Crystal, Case, Theory, Remark, Isotropic ²⁹Si hyperfine coupling a [MHz], Axial ²⁹Si hyperfine coupling b (A∥ = a + 2b) [MHz]
4H-SiC, "F-on-C substitution complexed with a vanadium-on-Si substitution, 4H polytype, charge 0, spin 1, on the hexagonal site of Si and the quasi-cubic site of C, about Cs symmetry, nucleus: Si with 4 C at 1.86 to 1.89 Å, 3.05 Å from the atom with the most spin, mean of 2 alike", r2SCAN on HSE06 geometries, the isotropic part lacks core polarization, -4.91, -0.43